| Compound | Case | Functional | Remark | Electronic reaction energy [eV] | Reaction free energy with each gas at 1 bar (200 °C) [eV] | Reaction free energy with each gas at 1 bar (300 °C) [eV] | Reaction free energy with each gas at 1 bar (400 °C) [eV] |
|---|---|---|---|---|---|---|---|
| the reaction Rh(CH2CHCHCH2)Cp(g) + 19 O3(g) → Rh(s) + 9 CO2(g) + 9/2 H2(g) + 19 O2(g) + H2O(g) | - | rev-vdW-DF2 | this method missed its lab check, putting depositions too far uphill | -64.07 | -73.27 | -75.11 | -76.92 |
| reaction 1/2 [CoCl2]2(g) → Co(s) + Cl2(g) | - | optB88-vdW//rev-vdW-DF2 | this method missed its lab check, putting depositions too far uphill | 1.14 | 0.99 | 0.97 | 0.94 |
| reaction WBr5(g) + 2 SiH3N(CH3)2(g) → WSi2(s) + 2 HN(CH3)2(g) + 5/2 Br2(g) + 2 H2(g) | - | rev-vdW-DF2 | this method missed its lab check, putting depositions too far uphill | 2.31 | 0.50 | 0.12 | -0.25 |
| reaction Ru(PhEt)(chd)(g) + 2 H2(g) → Ru(s) + C6H6(g) + 4 C2H4(g) | PhEt: ethylbenzene, chd: 1,3-cyclohexadiene | rev-vdW-DF2 | this method missed its lab check, putting depositions too far uphill | 0.93 | -0.97 | -1.38 | -1.78 |
| the reaction MoO2(acac)2(g) + 1/4 O2(g) → Mo(s) + 7/2 CH3CHO(g) + 3 CO(g) | acac: acetylacetonate | RPBE//rev-vdW-DF2 | this method missed its lab check, putting depositions too far uphill | 4.18 | -0.48 | -1.35 | -2.21 |
| reaction Sc(Me-amd)3(g) + 3 [Al(CH3)2Cl]2(g) → Al3Sc(s) + 3 Al(CH3)Cl2(g) + 3 CH3CHNCH3(g) + 9/2 C2H4(g) + 3 HCN(g) + 6 H2(g) | Me-amd: N,N'-dimethylacetamidinate | r2SCAN+rVV10//rev-vdW-DF2 | this method missed its lab check, putting depositions too far uphill | 19.00 | 7.36 | 5.29 | 3.23 |
| the reaction 3 Al3Ti(s) + AlH3(N(CH3)3)(g) → AlN(s) + 3 TiC(s) + 9 Al(s) + 6 H2(g) | - | optB88-vdW//rev-vdW-DF2 | this method missed its lab check, putting depositions too far uphill | -2.82 | -6.68 | -7.26 | -7.85 |
| the reaction 1/2 [CoCl2]2(g) + 6 SiH3Cl(g) → CoSi2(s) + 4 SiCl2(g) + 9 H2(g) | - | r2SCAN+rVV10//rev-vdW-DF2 | this method missed its lab check, putting depositions too far uphill | 3.26 | -0.72 | -1.45 | -2.19 |
| reaction Ni(tmeda)Cl2(g) + 4 SiH3Cl(g) → NiSi(s) + tmeda(g) + 3 SiCl2(g) + 6 H2(g) | tmeda: tetramethylethylenediamine | rev-vdW-DF2 | this method missed its lab check, putting depositions too far uphill | 1.86 | -1.73 | -2.38 | -3.04 |
| reaction 13/2 CoSi(s) + Co(CO)3(NO)(g) → 15/4 Co2Si(s) + 1/4 Si3N4(s) + 2 SiO2(s) + 3 C(s) | - | rev-vdW-DF2 | this method missed its lab check, putting depositions too far uphill | -11.88 | -10.16 | -9.83 | -9.49 |
| the reaction 5 TaF5(g) + 37/8 Si2Cl6(g) + 111/8 H2(g) → Ta5Si3(s) + 25/4 SiF4(g) + 111/4 HCl(g) | - | RPBE//rev-vdW-DF2 | this method missed its lab check, putting depositions too far uphill | 11.06 | 4.44 | 3.06 | 1.70 |
| formation of solid MoSi2 from Mo(PF3)6(g), 2 SiHCl3(g) and 2 H2(g) with release of 6 PF3(g) and 6 HCl(g) | - | optB88-vdW//rev-vdW-DF2 | this method missed its lab check, putting depositions too far uphill | 6.77 | 1.09 | 0.00 | -1.07 |
| reaction Ir(C2H4)2Cp(g) + 5/2 CH3CH2OH(g) → Ir(s) + 5/2 CH3CHO(g) + 9/2 C2H4(g) | - | optB88-vdW//rev-vdW-DF2 | this method missed its lab check, putting depositions too far uphill | 1.77 | -1.47 | -2.06 | -2.64 |
| reaction Ni(iPr-amd)2(g) + 2/3 Si3H8(g) → NiSi2(s) + 2 CH3CH(CH3)NC(CH3)NC(CH3)CH3(g) + 11/3 H2(g) | iPr-amd: N,N'-diisopropylacetamidinate | optB88-vdW//rev-vdW-DF2 | this method missed its lab check, putting depositions too far uphill | -0.37 | -3.36 | -3.89 | -4.42 |
| reaction 3 Mo(N(CH3)2)4(g) + SiCl4(g) → Mo3Si(s) + 12 CH3NCH2(g) + 4 H2(g) + 4 HCl(g) | - | optB88-vdW//rev-vdW-DF2 | this method missed its lab check, putting depositions too far uphill | 12.16 | -1.16 | -3.52 | -5.89 |
| reaction 4 RuCp2(g) + 26 Al(CH3)2Cl(g) → Ru4Al13(s) + 13 Al(CH3)Cl2(g) + 20 C2H2(g) + 39 CH3(g) | - | RPBE//rev-vdW-DF2 | this method missed its lab check, putting depositions too far uphill | 97.65 | 63.67 | 57.64 | 51.62 |
| the reaction Al(N(CH3)2)3(g) + Rh(CH2CHCH2)(CO)2(g) → RhAl(s) + CH3CHCH2(g) + HN(CH3)2(g) + 2 CH3NCH2(g) + 2 CO(g) | - | RPBE//rev-vdW-DF2 | this method missed its lab check, putting depositions too far uphill | 1.00 | -2.19 | -2.79 | -3.39 |
| reaction 17/4 NbSi2(s) + Nb(N(CH3)2)5(g) → 5/4 Si3N4(s) + 21/4 NbC(s) + 19/4 SiC(s) + 15 H2(g) | - | optB88-vdW//rev-vdW-DF2 | this method missed its lab check, putting depositions too far uphill | -9.09 | -19.60 | -21.10 | -22.64 |
| reaction 2 RuAl(s) + Al(CH3)3(g) → Ru2Al3(s) + 3/4 C(s) + 9/4 CH4(g) | - | r2SCAN+rVV10//rev-vdW-DF2 | this method missed its lab check, putting depositions too far uphill | -2.29 | -2.58 | -2.64 | -2.70 |
| reaction IrH(PF3)4(g) + SiH2Cl2(g) → IrSi(s) + 4 PF3(g) + 1/2 H2(g) + 2 HCl(g) | - | RPBE//rev-vdW-DF2 | this method missed its lab check, putting depositions too far uphill | 1.82 | -1.67 | -2.32 | -2.97 |
| reaction 4/3 CoAl(s) + [CoCl2]2(g) → 10/3 Co(s) + 2/3 [AlCl3]2(g) | - | optB88-vdW//rev-vdW-DF2 | this method missed its lab check, putting depositions too far uphill | -4.69 | -4.16 | -4.06 | -3.96 |
| reaction 7 Al(CH3CH(CH2)CH3)3(g) + TiCl4(g) → Al3Ti(s) + 4 Al(CH3CH(CH2)CH3)2Cl(g) + 13 CH3C(CH2)CH3(g) + 13/2 H2(g) | - | r2SCAN+rVV10//rev-vdW-DF2 | this method missed its lab check, putting depositions too far uphill | 8.50 | -4.39 | -6.69 | -9.00 |
| reaction 4/3 IrAl(s) + IrCp(CO)2(g) → 2/3 Al2O3(s) + 7/3 Ir(s) + 23/4 C(s) + 5/4 CH4(g) | - | r2SCAN+rVV10//rev-vdW-DF2 | this method missed its lab check, putting depositions too far uphill | -8.50 | -7.96 | -7.85 | -7.73 |
| reaction 12 CoSi2(s) + Co(Me-amd)2(g) → Si3N4(s) + 13 CoSi(s) + 8 SiC(s) + 9 H2(g) | Me-amd: N,N'-dimethylacetamidinate | r2SCAN+rVV10//rev-vdW-DF2 | this method missed its lab check, putting depositions too far uphill | -11.09 | -16.03 | -16.67 | -17.30 |